First-principles data

crystal	symmetry	case	theory	remark	mean separation of the defect's nitrogen atom from 2 neighbouring oxygen atoms [angstrom]
monoclinic ZrO2	P21/c	Ca on Zr's site next to N on O's site, charge +3, at a 3-fold site of O, C1 symmetry	RPBE at r2SCAN's lattice	the structure may be metastable in r2SCAN	1.277
rhombohedral perovskite LaAlO3	-	vacancy-N pair (Va_La–N_O), defect charge +1, C1 point symmetry	PBEsol at r2SCAN's lattice	-	1.380